DFT results

According to r²SCAN+rVV10, the reaction Hf(NMe2)4 → Hf(NMe2)3* + NMe2* (Hf(NMe2)4 = tetrakis(dimethylamido)hafnium) at a full inhibitor layer of pyridine (bound by pyridine → C5H4N* + ½ H2; 4.6 per nm²) on bare Mo(110) (1.54 nm² cell) has a Bader charge of the reacting Mo atom at the transition state of 0.53 e, a Bader charge of the reacting Hf atom at the transition state of 2.38 e and a Bader charge of the reacting N atom at the transition state of -1.21 e.